free-standing (210) slab of antipolar orthorhombic (Pbca) Hf0.5Zr0.5O2 with 8 cation layers, 3 H2O adsorbed on each side of the slab per 73 Å² cell, Hf and Zr on alternating planes, indexed to a 10.0 × 5.2 × 5.1 Å bulk cell by LDA on r2SCAN+rVV10 geometries (remark: not checked against measurements) → total energy referenced to the bulk monoclinic (P21/c) crystal and isolated H2O molecules at T = 0 K 155.9 meV per cation, bulk energy difference ΔE, parent phase minus monoclinic (P21/c) phase 27.2 meV per cation
a free-standing (201) film of 8 cation layers cut from antipolar orthorhombic (Pbca) ZrO2, indexed on a 10.1 × 5.3 × 5.1 Å cell, with 6 H2O taken up on each face per 75 Å² cell by LDA on r2SCAN+rVV10 geometries (remark: not checked against measurements) → total energy referenced to the bulk monoclinic (P21/c) crystal and isolated H2O molecules at T = 0 K -104.2 meV per cation, bulk energy difference ΔE, parent phase minus monoclinic (P21/c) phase 26.4 meV per cation